{"formula": "amorphous In-Ga oxide (In:Ga = 1:1)", "case": "O atom (of a hydroxyl; neighbours In at 2.17 Å (which has 6 O), In at 2.40 Å (5 O), In at 2.47 Å (6 O); H at 0.972 Å; 0.97 Å from the defect) at an O vacancy holding two H (charge +2; as one H on metal and a hydroxyl; the missing O was bonded to 2 In and 1 Ga; nearest metals Ga at 1.8 Å, In at 2.3 Å, In at 2.9 Å, In at 3.7 Å and Ga at 3.7 Å)", "xc": "LAK ΔSCF on r2SCAN geometries", "remark": "a learned potential made the glass; without the cell's charged background, about 0.2 eV higher per unit of positive charge", "oxygen 1s core-level binding energy minus its mean value in the film without defects [eV]": 1.34}
{"formula": "SiH3SiH2 adsorbed on Si-terminated CoSi2(111) precovered with 1.3 iPr-amd per nm²", "case": "1.49 nm² cell, iPr-amd: N,N'-diisopropylacetamidinate", "xc": "rev-vdW-DF2", "remark": "this method missed its lab check on clean surfaces", "energy of formation from SiH4(g) and H2(g) [eV]": -0.79}
{"formula": "perovskite (SrZrO3)_8 containing 1 Zr-site Y and 1 O-site F", "case": "lowest arrangement found, stress-free, space group P1, pseudocubic axes a ≤ b ≤ c, single domain at 0 K and fixed strain", "xc": "DFT (PBEsol)", "remark": "the same calculation in r2SCAN+rVV10 missed its lab check; the cell is polar, so this may be a frozen ferroelectric's response", "directionally averaged static relative permittivity εr": 34.6, "static relative permittivity along the a axis": 39.7, "b-axis static k value": 31.8, "static εr along c": 32.5}
{"formula": "hydroxylated α-Al2O3(0001), with 15.3 bridging OH per nm²", "case": "C atom (in a molecule with no bond to the surface; bonded to 3 H and N; one of 4 alike) of intact adsorbed Mo(NtBu)2(NMe2)2, coverage 0.73 per nm²", "xc": "r2SCAN ΔSCF on r2SCAN+rVV10 geometries", "remark": "not checked against measurements", "ΔEB(C 1s) vs. C bonded to 3 H and N in gas-phase Mo(NtBu)2(NMe2)2 [eV]": -0.87, "initial-state part of the C 1s shift (relative to C bonded to 3 H and N in gaseous Mo(NtBu)2(NMe2)2) [eV]": -0.06, "final-state (screening) part of the C 1s shift (relative to C bonded to 3 H and N in gaseous Mo(NtBu)2(NMe2)2) [eV]": -0.81}
{"formula": "reaction TaCp(NH)* → TaCpN* + H* on N-terminated ε-TaN(10-11)", "xc": "optB88-vdW//rev-vdW-DF2", "remark": "the same calculation in rev-vdW-DF2 missed its lab check; the barrier may be too low, as DFT didn't follow the whole path", "forward activation barrier from the adsorbed reactant [eV]": 0.71}
{"formula": "cubic vanadium(IV) carbide (VC)", "sg": "Fm-3m", "case": "F trapped at a vacancy of C, F next to 6 V and 12 C", "xc": "DFT (r2SCAN)", "remark": "not checked against measurements; run without spin, though r2SCAN would give the crystal moments", "interstitial F–vacancy binding energy without zero-point correction (positive = attractive) [eV]": 2.70, "E_bind(F_i–vacancy) incl. ZPE (attraction positive) [eV]": 2.71}
{"formula": "beta-gallium sesquioxide", "sg": "C2/m", "case": "Ca-on-Ga substitution, charge 0, spin 1/2, on the Ga site with 6 O at a mean 2.00 Å, about C1 symmetry, nucleus: Ca with 6 O at 2.14 to 2.32 Å, part of the defect, 2.32 Å from the atom with the most spin", "xc": "DD-PBE0 on HSE06 geometries", "eQV_zz/h for ⁴³Ca [MHz]": -4.00, "∫(ρ↑ − ρ↓) dV over the atom's Voronoi cell [electrons]": -0.001}
{"formula": "Mn_ad on free-standing ML 2H-MoS2", "xc": "hybrid DFT (HSE06)", "remark": "may be a broken-symmetry spin state; such sites, shapes and spins missed their lab check", "net spin magnetic moment (q = 0) [μB]": 5}
{"formula": "the gas-phase dissociation Cr(CO)4(CNMe)⁻ → Cr(CO)4 + CNMe⁻ (as loosely held pieces)", "case": "CNMe: methyl isocyanide", "xc": "ωB97M-V//ωB97X-D3(BJ)", "remark": "not checked against measurements", "dissociation energy at 0 K [eV]": 3.30}
{"formula": "beryllium- and hafnium-codoped wurtzite GaN, with 16.7% and 16.7% of cation sites occupied, respectively", "case": "stress-free, one quasi-random Ga32Be8Hf8N48 cell", "xc": "hybrid DFT (HSE06)", "remark": "not checked against measurements", "longitudinal wave velocity along the c axis at constant electric displacement [km s⁻¹]": 6.79}
{"formula": "(101) surface of α-cristobalite SiO2 with 4.9 Q³ silanols/nm²", "case": "band of the rock of CH2 bonded to two C (the lower in wavenumber of 2 such; one mode per cell) at the reacting site after the step Ru(chd)(CO)3 → Ru(chd)(CO)2* + CO (chd = 1,3-cyclohexadiene), 1.6 nm² cell", "xc": "r2SCAN+rVV10", "remark": "such values missed their lab check in r2SCAN+rVV10; the product may have lower forms", "harmonic frequency [cm^-1]": 816, "harmonic band position after H → D exchange [cm^-1]": 627}
{"formula": "amorphous In-Ga-O with In:Ga = 2:1", "case": "O atom (bonded to 3 In and 1 Ga; 3.17 Å from the defect) at interstitial H (charge -1; as H on metal; nearest metals In at 1.9 Å, In at 2.3 Å, Ga at 3.0 Å, Ga at 3.1 Å and In at 3.2 Å)", "xc": "DFT (r2SCAN)", "remark": "such values missed their lab check; a learned potential made the glass; usually not the lowest form at this charge", "nuclear quadrupole coupling constant C_Q of ¹⁷O [MHz]": -2.66, "electric-field-gradient (EFG) asymmetry η": 0.64}
{"formula": "Zn2SnO4 (P4122) with Mo on 6.25% of the Sn sites (7.7×10²⁰ cm⁻³)", "case": "periodic array of neutral dopants, at the undoped r2SCAN lattice, no spin-orbit coupling", "xc": "LAK on r2SCAN geometries", "remark": "not checked against measurements", "molybdenum character of the conduction band edge [%]": 0.8, "CB edge exchange splitting (minority spin minus majority spin) [eV]": 0.010}
{"formula": "Cu(111) clean surface", "case": "reaction NMe2* → NMe* + CH3* (ligand's decomposition on a metal; following HNMe2 → NMe2* + H), 0.88 nm² cell", "xc": "r2SCAN+rVV10", "ΔE_ZPE of activation [eV]": -0.08, "change in zero-point energy on reaction [eV]": -0.12}
{"formula": "cubic cadmium(II) telluride", "case": "As-on-Cd substitution", "xc": "hybrid DFT (HSE06)", "remark": "spin-orbit coupling matters here, and is left out; a lower state may be missing; a charge may not be stable", "(0/1-) thermodynamic transition level above the valence band edge [eV]": 1.54, "(0/1-) thermodynamic transition level below the conduction band edge [eV]": 0.03, "experimental value": "CdTe (F-43m): defect level above the valence band = 90 meV, or 0.09 eV (polycrystal, for As, acceptor, low-temperature photoluminescence)"}
{"formula": "luzonite-type Ga0.75Al0.25As", "case": "Pt-on-Al substitution, an ordered alloy", "xc": "DD-RSH-CAM", "remark": "spin-orbit coupling matters here, and is left out; less sure for a partly filled d or f shell; a charge may not be stable", "(2+/1+) thermodynamic transition level above the valence band edge [eV]": 0.00, "(2+/1+) thermodynamic transition level below the conduction band edge [eV]": 1.89}